Compound  Case  Theory  Remark  Local s spin magnetization inside the PAW sphere [electrons]  p spin population ρp inside the atom's PAW sphere [electrons]  d-projected spin population within the atomic PAW sphere [electrons]
amorphous InGaZnO4 (cooled at 270 K/ps)  Zn atom (neighbours O at 1.89, 1.91, 1.93 and 2.08 Å; nearest metal Ga at 2.78 Å; 4.06 Å from the defect) at an O vacancy (charge +1; the missing O was bonded to 2 In and 1 Ga; nearest metals Ga at 1.8 Å, In at 2.0 Å, In at 2.5 Å, Ga at 3.5 Å and In at 3.5 Å)  LAK on r2SCAN geometries  a learned potential made the glass; this form is never the stable one in HSE06  0.002  0.003  0.002